Ag2 Ca3 Cu1 [Cmmm]; r²SCAN; formation enthalpy: -0.18 eV/atom
Zr3Sc2Zn [P4/mmm]; r²SCAN+SOC; formation enthalpy: -0.07 eV/atom
AuGaTe2 [I-42d]; PET-OMat-S (machine-learned potential); formation enthalpy: -0.24 eV/atom
PSeCl [P21/m]; RPA@r²SCAN (remark: doubtful: it includes the strain energy of another functional's geometry); formation enthalpy: -0.16 eV/atom
CsRbIn2I4 [C2]; rSCAN (remark: doubtful: it includes the strain energy of another functional's geometry); formation enthalpy: -1.21 eV/atom
Fe1 Nb1 Ni1 Si2 [I-4m2]; LDA (remark: doubtful: it includes the strain energy of another functional's geometry); formation enthalpy: -0.58 eV/atom
Hf5 Mo1 [Cmmm]; HSE; formation enthalpy: 0.03 eV/atom
O2 Sn1 [I4/m]; HSE; formation enthalpy: -1.60 eV/atom; vs observed: O2 Sn1 (rutile, P42/mnm): formation enthalpy = -138.8 kcal/mol
Al1 In2 Sb3 [I-4m2]; PET-OMAD-S (machine-learned potential); formation enthalpy: -0.08 eV/atom
Li1 O2 Sc1 [R-3m]; SevenNet-0 (machine-learned potential); formation enthalpy: -2.87 eV/atom
K2 O2 Pd1 [Cmc2_1]; r²SCAN+D3(BJ)-ATM; formation enthalpy: -1.22 eV/atom
Ag1 C4 N4 Pt1 [Cmcm]; r²SCAN+rVV10; formation enthalpy: 0.47 eV/atom
Al2 S1 Te2 [Imm2]; SCAN+rVV10; formation enthalpy: -0.72 eV/atom
Co1 In2 Ni1 Sb2 [R3m]; LDA (remark: doubtful: it includes the strain energy of another functional's geometry); formation enthalpy: -0.16 eV/atom
TlGa4AlP6 [P3m1]; r²SCAN+SOC; formation enthalpy: -0.42 eV/atom
As1 Ca1 Na1 O4 [I-4]; WC; formation enthalpy: -1.97 eV/atom
Sc1 Te3 Tl1 [Cmc2_1]; r²SCAN+rVV10; formation enthalpy: -0.75 eV/atom
Mg1 Pb3 Sn1 Te5 [R3m]; HSE; formation enthalpy: -0.52 eV/atom
Hf2ZrRh [P4/mmm]; optB88-vdW; formation enthalpy: -0.47 eV/atom
Al1 Bi1 O2 [C2/m]; MACE-MPA-0 (machine-learned potential); formation enthalpy: -2.04 eV/atom
Mg1 Pt2 Sr1 Zn1 [I-4m2]; PBEsol+SOC (remark: doubtful: it includes the strain energy of another functional's geometry); formation enthalpy: -0.64 eV/atom
Ti3Si3Mo2Ru4 [I4/mmm]; GGA-PBEsol; formation enthalpy: -0.67 eV/atom
BaCdH2O2At2 [Cm]; r²SCAN+rVV10 (remark: doubtful: it includes the strain energy of another functional's geometry); formation enthalpy: -1.53 eV/atom
RuCoNi2Si8 [P4/mmm]; HSE; formation enthalpy: -0.40 eV/atom